Computed values

1. Nd2 O5 S2 Zr2 [I4/mmm, No. 139]: r2SCAN shifted to the HSE06 gap (remark: 4f levels left out) onset of direct absorption at 1 per μm 3.74 eV, calculated onset above band gap 0.42 eV, onset of direct absorption at 10 per μm 4.98 eV, direct absorption at 589 nm 0.00 per μm, efficiency of an ideal solar cell 0.5 μm thick by direct absorption 1.3 %
2. Br13 Cd3 Cs7 [I4/mcm, No. 140]: DFT-HSE06 calculated least direct gap 4.24 eV, calculated band gap with spin-orbit coupling 4.17 eV